Simulation summary

We ran ωB97M-V/C-PCM//B3LYP-D4 on Si-N bond scission by aqueous H2SO4 in Si(NHSiH3)2(OH)-NHSiH3 (a model cluster for Si3N4) (1 M pre-complexed etchant, +3 explicit H2O, associative route) (remark: this method missed its lab check; the change with temperature is unreliable; ωB97M-V's Si-N barriers are far below those from measured etch rates) and found that its log10 of the Eyring rate per bond in s⁻¹ (80 °C, 1 mol/L of preassociated etchant) is 9.4 and its log10 of the Eyring rate per bond in s⁻¹ (160 °C, 1 mol/L of preassociated etchant) is 7.9.

We ran ωB97M-V//ωB97X-D3(BJ) on the fragmentation pathway [MoSCl]⁺ → MoCl + [S]⁺ (gas phase) (remark: not checked against measurements) and found that its dissociation energy at 0 K is 6.37 eV.

We ran rev-vdW-DF2 on NH2 overlayer on CsCl-structured RuSi(110) with both Ru and Si exposed (in-plane cell area 0.97 nm²) and found that its work function (8.2 per nm²) is 2.77 eV, its mean Bader charge per adsorbate (8.2 per nm²) is -0.69 e, its work function (10.3 per nm²) is 2.86 eV, its mean Bader charge per adsorbate (10.3 per nm²) is -0.64 e, its work function (12.3 per nm²) is 3.08 eV and its mean Bader charge per adsorbate (12.3 per nm²) is -0.60 e.

When an O atom (neighbours Zn at 2.00 Å (which has 5 O), Zn at 2.03 Å (4 O), In at 2.11 Å (5 O), In at 2.19 Å (5 O)) in non-crystalline In–Ga–Zn oxide with [In]:[Ga]:[Zn] = 2:1:1 (pristine, quenched model 4, 1 eV broadening, energies calibrated against the measured ZnO peak) is calculated with r2SCAN with half a core hole (remark: not checked against measurements; a learned potential made the glass), the peak cross-section of the O K-edge absorption (1st of 5 peaks) is 0.88 Mb, the peak cross-section of the O K-edge absorption (2nd of 5 peaks) is 0.84 Mb, the peak cross-section of the O K-edge absorption (3rd of 5 peaks) is 0.87 Mb, the peak cross-section of the O K-edge absorption (4th of 5 peaks) is 0.87 Mb and the peak cross-section of the O K-edge absorption (5th of 5 peaks) is 0.58 Mb.

When a Fe substitutional on Zn in ZnO (zinc oxide) (charge +1, spin 5/2, about C3v symmetry, nucleus: O with 1 Fe at 1.90 Å and 3 Zn at 2.03 Å, 1.9 Å from the atom with the most spin, mean of 4 alike) is calculated with hybrid DFT (HSE06), the isotropic ¹⁷O hyperfine coupling a is -11.6 MHz, the axial ¹⁷O hyperfine coupling b (A∥ = a + 2b) is -2.10 MHz, the quadrupole coupling eQVzz/h of ¹⁷O is -0.26 MHz, the field-gradient asymmetry η is 0.66, the net spin on the atom (in its Voronoi cell) is 0.174 electrons and the net s spin on the atom (in its PAW sphere) is 0.007 electrons.

When vacancy-mediated migration of Pt in cubic ZrN (zirconium nitride) in Fm-3m (substituting for N, as a complex with a vacant N site) is calculated with DFT (r2SCAN), the Bader charge of Pt (at the transition state) is -1.93 e, the magnetic moment of Pt (at the transition state) is 0.0 μB, the relaxation volume (at the transition state) is 25.5 Å³ and the shortest Pt-Zr distance (at the transition state) is 2.49 Å.

We ran hybrid DFT (HSE06) on CO on N's site in free-standing monolayer h-BN (remark: the conduction band edge is a weakly bound state; such values missed their lab check) and found that its transition level below conduction band (+1/0) is 5.51 eV and its transition level below conduction band (0/-1) is 2.44 eV.

When the extrinsic stacking fault on (111) in CdS in F-43m (repeated every 54 Å) is calculated with TASK on r2SCAN geometries (remark: not checked against measurements; a shift away from the gap comes only from the repetition), the calculated band gap narrowing is 0.000 eV, the valence band edge relative to the perfect crystal's is 0.010 eV and the conduction band edge relative to the perfect crystal's is 0.010 eV.